{"compound": "melt-quenched amorphous 83.5Ga2O3-16.5MgO (mol%)", "method": "r2SCAN with HSE06's shift", "remark": "a learned potential made the glass", "refractive index at 633 nm": 1.874}